Calculated properties

monoclinic Ta2W3Mo2 in #12, neutral Ta_{W} (14-fold site), 28-atom supercell, referenced to the pure elements
functional: r2SCAN
defect formation enthalpy ΔHf: -0.2 eV

orthorhombic LaY3In2 (110) in #26, 9.3 Å thin film
functional: HSE06
remark: doubtful: it includes the strain energy of another functional's geometry
surface formation energy: 1.0 J/m^2

NiV2O6 in C2/c, (001) surface, 5.3 Å film
functional: r2SCAN
electron affinity (EA): 6.4 eV

tetragonal Ag4Cu3 in #107, neutral Va_{Ag} (next to 8 Ag and 5 Cu), 35-atom host supercell, Ag-rich regime
functional: r2SCAN
defect formation enthalpy ΔHf: 1.0 eV